{"formula": "ferroelectric orthorhombic HfO2", "case": "N(O)–Mg(Hf) pair, charge +3, at a 3-fold site of O, C1 symmetry, local vibrational mode: the highest of 3", "xc": "r²SCAN", "remark": "its lab check passed, but had no case like this", "isotope shift of the harmonic wavenumber (¹⁵N in place of ¹⁴N at the defect's N) [cm-1]": -24.0}